Calculated properties

Task: estimate the r²SCAN+rVV10 shifted to the HSE06 gap result for Ra(OH)2·H2O [Pmc2_1, no. 26].
Answer: refractive index in the long-wavelength limit 1.65, high-frequency dielectric constant ε∞ 2.72, index of refraction at 589 nm 1.66, optical anisotropy Δn in the long-wavelength limit 0.033, birefringence Δn at 589 nm 0.036 and νd 63

Q: What does r2SCAN meta-GGA give for Ag3Pd3IrO8 [C2/m, no. 12]?
A: The orbital-resolved DOS at EF for Ag 4d (eV⁻¹ per Ag atom) is 0.077, the orbital-resolved DOS at EF for Pd 4d (eV⁻¹ per Pd atom) is 0.17, the orbital-resolved DOS at EF for Ir 5d (eV⁻¹ per Ir atom) is 0.91 and the orbital-resolved DOS at EF for O 2p (eV⁻¹ per O atom) is 0.16.

Q: What does r2SCAN meta-GGA give for HfAu3 [Pmmn, no. 59]?
A: The average Bader volume per Hf atom is 12.7 Å³ and the average Bader volume per Au atom is 19.7 Å³.

Q: What does r2SCAN meta-GGA give for Ti2TaAlC2 [P6_3/mmc, no. 194]?
A: The real permittivity ε′ at 633 nm is 1.6 and the imaginary relative permittivity (2nk) at 633 nm is 19.